Calculated properties

With r²SCAN, we obtain for a (100)-oriented surface of monoclinic Ir8Ni3 [C2/m] (8.1 Å thick layer) a specific surface energy of 3.16 J m-2.

With GGA-PBEsol, we obtain for a (110)-oriented surface of tetragonal AgInSn2 [P4/mmm] (7.0 Å thick layer) a specific surface energy of 0.47 J m-2.

With PET-MAD-S 1.6 (machine-learned potential), we obtain for a (010)-oriented surface of orthorhombic ScTi2Sb [Cmcm] (9.8 Å thick layer) a specific surface energy of 0.97 J m-2.

With LDA, we obtain for a (100)-oriented surface of orthorhombic Ti2VSi2Ge [Cmmm] (10.6 Å thick layer) (remark: doubtful: it includes the strain energy of another functional's geometry) a specific surface energy of 1.93 J m-2.

Calculations on a (100)-oriented surface of orthorhombic TiW2NbO8 [Cmm2] (10.1 Å thick layer) with PET-OMAD-S (machine-learned potential) yield a specific surface energy of 1.24 J m-2.

Calculations on a (001)-oriented surface of orthorhombic CaNiIn2 [Cmcm] (3.8 Å thick layer) with MACE-MPA-0 (machine-learned potential) yield a specific surface energy of 0.92 J m-2.

Calculations on a (11-20)-oriented surface of hexagonal ScZrSnC [P-6m2] (5.0 Å thick layer) with r²SCAN yield a specific surface energy of 1.84 J m-2.

Calculations on a (110)-oriented surface of tetragonal InSn2Sb [I-42d] (9.3 Å thick layer) with mBEEF (remark: doubtful: it includes the strain energy of another functional's geometry) yield a specific surface energy of 0.52 J m-2.

With r2SCAN+SOC, we obtain for a (010)-oriented surface of HT-TiPtGe (3.9 Å thick layer) (remark: doubtful: it includes the strain energy of another functional's geometry) a specific surface energy of 1.75 J m-2.

Calculations on the (11-20) surface of Pt3Ni [R-3m] (4.1 Å film) with GGA-PBEsol yield a specific surface energy of 2.42 J m-2.

Calculations on the (100) surface of ScAgSe2 [P212121] (4.0 Å film) with MACE-MPA-0+D3(BJ) (machine-learned potential) yield a specific surface energy of 0.50 J m-2.

Calculations on a (110)-oriented surface of monoclinic MgGa5 [C2/m] (11.0 Å thick layer) with LDA (remark: doubtful: it includes the strain energy of another functional's geometry) yield a specific surface energy of 0.67 J m-2.

With HSEsol+SOC, we obtain for a (100)-oriented surface of orthorhombic LaZnAl [Imm2] (6.9 Å thick layer) (remark: doubtful: it includes the strain energy of another functional's geometry) a specific surface energy of 1.27 J m-2.

With GGA-PBEsol, we obtain for a (010)-oriented surface of orthorhombic ordered Ga0.5Al0.5N [Pna2_1] (9.4 Å thick layer) a specific surface energy of 2.14 J m-2.

Calculations on the (11-20) surface of Hf2CBi [P63/mmc] (6.8 Å film) with r2SCAN+SOC (remark: doubtful: it includes the strain energy of another functional's geometry) yield a specific surface energy of 1.61 J m-2.

With LDA, we obtain for a (100)-oriented surface of tetragonal Cs2Rb2OAt2 [I4/mmm] (14.2 Å thick layer) (remark: doubtful: it includes the strain energy of another functional's geometry) a specific surface energy of 0.23 J m-2.

Calculations on the (110) surface of CrB-type HfAl [Cmcm] (12.3 Å film) with LDA (remark: doubtful: it includes the strain energy of another functional's geometry) yield a specific surface energy of 2.32 J m-2.

Calculations on the (001) surface of CsNaMgO2 [C2/c] (9.7 Å film) with LDA (remark: doubtful: it includes the strain energy of another functional's geometry) yield a specific surface energy of 0.82 J m-2.

Calculations on a (11-20)-oriented surface of hexagonal ordered Hf2CSi0.5Ge0.5 [P-6m2] (8.1 Å thick layer) with MACE-MPA-0 (machine-learned potential) yield a specific surface energy of 1.96 J m-2.

Calculations on a (101)-oriented surface of tetragonal CoAuSn4 [P4/mmm] (7.4 Å thick layer) with HSE06 (remark: doubtful: it includes the strain energy of another functional's geometry) yield a specific surface energy of 0.52 J m-2.

Calculations on a (100)-oriented surface of monoclinic Pt2Pd8Bi [C2/m] (6.9 Å thick layer) with PET-OMAD-S (machine-learned potential) yield a specific surface energy of 2.12 J m-2.

Calculations on a (110)-oriented surface of monoclinic CaMgAuIn [C2/m] (12.4 Å thick layer) with PET-OMAD-S (machine-learned potential) yield a specific surface energy of 0.93 J m-2.

Calculations on a (10-11)-oriented surface of hexagonal HfV6Sn6 [P6/mmm] (12.4 Å thick layer) with HSE06 (remark: doubtful: it includes the strain energy of another functional's geometry) yield a specific surface energy of 1.61 J m-2.

Calculations on a (10-10)-oriented surface of trigonal Sr2CaO3 [P-3m1] (6.1 Å thick layer) with SevenNet-l3i5+D3(BJ) (machine-learned potential) yield a specific surface energy of 1.70 J m-2.

With rev-vdW-DF2, we obtain for the (11-20) surface of LiBa2AgP2 [P-6m2] (8.9 Å film) (remark: doubtful: it includes the strain energy of another functional's geometry) a specific surface energy of 0.85 J m-2.

Calculations on a (101)-oriented surface of tetragonal Sc4HfNi5 [P4/mmm] (9.2 Å thick layer) with r²SCAN yield a specific surface energy of 1.99 J m-2.

Calculations on the (11-20) surface of Ga4AlN2P3 [R3m] (7.2 Å film) with r2SCAN+SOC (remark: doubtful: it includes the strain energy of another functional's geometry) yield a specific surface energy of 0.56 J m-2.

Calculations on a (100)-oriented surface of tetragonal LaPdGeP [P4/nmm] (10.4 Å thick layer) with HSE12s (remark: doubtful: it includes the strain energy of another functional's geometry) yield a specific surface energy of 1.19 J m-2.

Calculations on the (010) surface of In2ZrTe3 [C2/m] (19.2 Å film) with vdW-DF3-opt2 yield a specific surface energy of 0.60 J m-2.

With r²SCAN, we obtain for a (100)-oriented surface of triclinic Li2TlMnBr6 [P-1] (10.4 Å thick layer) a specific surface energy of 0.15 J m-2.

With GGA-PBEsol, we obtain for the (10-11) surface of Rh2Pd3 [R-3m] (9.4 Å film) a specific surface energy of 2.25 J m-2.

With GGA-PBEsol, we obtain for a (11-20)-oriented surface of trigonal ordered In0.25Ga0.5Al0.25P [P3m1] (7.8 Å thick layer) a specific surface energy of 0.71 J m-2.